Simulation summary

1. CsCl-structured RhAl(110) on both sides of 8 O atoms per square nanometre, bottom-to-top order, close-packed directions parallel: r2SCAN meta-GGA (remark: this method missed its lab check; an idealized interface; the parted faces rebuild; a lower structure may exist) work of separation (at the weakest cut) 2.38 J/m²
2. aqueous cleavage of the Si-C bond of Si(OH)3-CH=CH2 (a cluster model of a low-k film, as made or after a plasma) by HF, 3 extra explicit H2O, [etchant] = 1 M, direct, adduct-free alternative to the lowest pathway found: PBE0-D3(BJ)/SMD//B3LYP-D4 (remark: this method missed its lab check) Gibbs energy barrier at 25 °C (largest rise from the reactants or any minimum reached first) 137.1 kJ/mol
3. α-cristobalite SiO2(101) surface with 4.9 single silanol groups per nm², C atom (in C9H27N3Sn; bonded to 3 H and C; one of 2 alike) of reacted Sn(iPr)(NMe2)3 (turned into C9H27N3Sn (with H2 from the slab, on O)), adsorption density 0.61 nm⁻²: r2SCAN+rVV10 (remark: other products may be lower) bond length C-H 1.09 Å, bond length C-C 1.53 Å, height above the adsorbate-free surface's top heavy atom 1.4 Å
4. orthorhombic CuS (space group Cmcm), r2SCAN structure, axes a < b < c: r2SCAN + Boltzmann transport with a constant mean free path (remark: this method missed its lab check; so anisotropic that a polycrystal's value can lie far from the mean) apparent carrier density from the size of the mean Hall coefficient at 295 K 1.32 ×10²² cm⁻³, Hall mobility at 295 K per nm of mean free path 2.16 cm²/(V s)
5. Zn(C2H5)_ads + H_ads → Zn_ads + C2H6_ads on the (111) surface of copper: harmonic transition-state theory on r2SCAN+rVV10//rev-vdW-DF2 (remark: the same calculation in rev-vdW-DF2 missed its lab check on barriers) log10 of the forward rate constant in s⁻¹ (200 °C, per site at unit coverages) -2.9, log10 of the forward rate constant in s⁻¹ (300 °C, per site at unit coverages) -0.1, log10 of the forward rate constant in s⁻¹ (400 °C, per site at unit coverages) 1.9, log10 of the backward rate constant in s⁻¹ (300 °C, per site at unit coverages) -1.8
6. a-HfO2 with a surface OH coverage of 6.7 per nm², reaction Hf(OtBu)4 → Hf(OtBu)3* + OtBu* (Hf(OtBu)4 = tetrakis(tert-butoxo)hafnium), supercell area 2.39 nm², p_gas = 10 Pa: transition-state theory on HSE06-D3(BJ)//r2SCAN+rVV10 (remark: r2SCAN+rVV10 missed its lab check on sticking probabilities; a higher saddle may lie on the way; an approximate top, which may be no true saddle; one patch of a glass that a learned potential made; with estimated vibrations) log10 of the rate constant of the reaction from the adsorbed state in s⁻¹ (250 °C) 3.2
7. amorphous 4:2:3 indium-gallium-zinc oxide, O atom (of a hydroxyl; neighbours Zn at 1.97 Å (which has 4 O), In at 2.11 Å (5 O); H at 0.967 Å; 0.97 Å from the defect) at interstitial H (charge +1; as a hydroxyl; nearest metals Zn at 2.5 Å, In at 2.6 Å, Ga at 2.6 Å, In at 3.3 Å and Ga at 3.4 Å): HSE06 on r2SCAN geometries (remark: such values missed their lab check; a learned potential made the glass; includes a lasting rearrangement of the glass) quadrupole coupling C_Q of ¹⁷O -6.22 MHz, field-gradient asymmetry η 0.65
8. gas-phase reaction MoCpH(CO)3 + H2 → MoH2(CO)3 + CpH: PBE0-D3(BJ) magnitude of the transition state's imaginary frequency 863 cm-1, H-H distance in the transition state (breaking bond) 1.348 Å, Mo-C distance in the transition state (breaking bond) 2.797 Å, C-H distance in the transition state (forming bond) 1.305 Å, Mo-H distance in the transition state (forming bond) 1.798 Å